{"compound": "SrCu3Sn4O12", "space_group": "Im-3", "method": "HSE06 hybrid DFT", "share of the heat-carrying phonons' scattering that is by four-phonon collisions at 300 K by the Boltzmann equation in HSE06 [%]": 4.7}
{"compound": "Cu2HgSnTe2Se2", "space_group": "C2, No. 5", "system": "temperature: 300", "method": "HSE06 hybrid DFT", "share of the heat-carrying phonons' scattering that is by four-phonon collisions at 300 K by the Boltzmann equation in HSE06 [%]": 21.7, "free path beyond which half of the heat is carried at 300 K by the Boltzmann equation in HSE06 [nm]": 107.6}
{"compound": "LiNiMnO4", "space_group": "Imma, No. 74", "system": "temperature: 300", "method": "HSE06 hybrid DFT", "share of the heat-carrying phonons' scattering that is by four-phonon collisions at 300 K by the Boltzmann equation in HSE06 [%]": 2.5, "free path beyond which half of the heat is carried at 300 K by the Boltzmann equation in HSE06 [nm]": 65.6}
{"compound": "GdVO4", "space_group": "I4_1/amd, No. 141", "system": "temperature: 300, grain: 20", "method": "HSE06 hybrid DFT", "share of the heat-carrying phonons' scattering that is by four-phonon collisions at 300 K by the Boltzmann equation in HSE06 [%]": 6.2, "free path beyond which half of the heat is carried at 300 K by the Boltzmann equation in HSE06 [nm]": 35.9}
{"compound": "LiNiVO4", "space_group": "P4_122, No. 91", "system": "temperature: 300", "method": "HSE06 hybrid DFT", "share of the heat-carrying phonons' scattering that is by four-phonon collisions at 300 K by the Boltzmann equation in HSE06 [%]": 6.1, "free path beyond which half of the heat is carried at 300 K by the Boltzmann equation in HSE06 [nm]": 18.8}
{"compound": "Ti2VO4", "space_group": "C2/m, No. 12", "system": "temperature: 300", "method": "HSE06 hybrid DFT", "share of the heat-carrying phonons' scattering that is by four-phonon collisions at 300 K by the Boltzmann equation in HSE06 [%]": 3.3, "free path beyond which half of the heat is carried at 300 K by the Boltzmann equation in HSE06 [nm]": 40.7}
{"compound": "CuHgMn2O6", "space_group": "C2/m", "system": "temperature: 300", "method": "HSE06 hybrid DFT", "share of the heat-carrying phonons' scattering that is by four-phonon collisions at 300 K by the Boltzmann equation in HSE06 [%]": 7.6, "free path beyond which half of the heat is carried at 300 K by the Boltzmann equation in HSE06 [nm]": 77.7}